DFT-LDA run on CuNb (#194) (remark: without LO-TO splitting) finished: highest Γ-point phonon frequency = 369 1/cm
DFT (PBEsol) run on CrFe2Pd2 (#139), under an applied pressure of 1.5 GPa (remark: doubtful) finished: computed electronic band gap = 0.0 eV
r²SCAN+SOC run on Ge2PbSi5 (#25) finished: mean atomic volume = 23 Å3/atom
AM05+U run on LaIr2 (Fd-3m) finished: D(E) averaged from about 0.2 eV below to about 0.2 eV above E_F = 0.581 states/eV per atom